Computed values

| Formula | Symmetry | Theory | Shear modulus [GPa] | Young's modulus [GPa] | measured |
|---|---|---|---|---|---|
| Ca-Y-Ni compound CaYNi₄ | No. 71 | r²SCAN | 41 | 107 | - |
| lithium tantalum niobium oxide (Li₂TaNbO₆) | No. 146 | r²SCAN | 79 | 196 | - |
| gold arsenide (Au₂As₃) | No. 12 | r²SCAN | 24 | 64 | - |
| lanthanum cobaltite (LaCoO₃) | No. 2 | r²SCAN+U | 75 | 198 | LaCoO3 (R-3c): Young's modulus = 83 GPa (ceramic) |